Computed values

zinc blende SiC, Mg_{i} defect, charge state +2, free-carrier scattering neglected, defect concentration 1 × 10²⁰ cm⁻³; PBEsol (partly with r2SCAN force constants) + T-matrix and Boltzmann transport (remark: the same calculation in r2SCAN missed its lab check on dopants that give free carriers; the defect's scattering is probably a little low; may not be converged in the phonon mesh); lattice thermal conductivity at 300 K with defect scattering from force-constant changes only (defect mass neglected) 286 W m-1 K-1
monoclinic HfO2 (space group #14), La_{Hf} defect, direction-averaged, q = -1, n_def = 1e20 cm⁻³, carrier-phonon scattering not included; HSE06 (partly with r2SCAN force constants) + T-matrix and Boltzmann transport (remark: the same calculation in r2SCAN missed its lab check on dopants that give free carriers; the defect's scattering is probably a little low; the host's anharmonic force constants fit less well than usual); κL (300 K, boundary MFP 20 nm) 4.76 W m-1 K-1; κL (300 K, boundary MFP 100 nm) 7.08 W m-1 K-1; κL (300 K, boundary MFP 1000 nm) 9.69 W m-1 K-1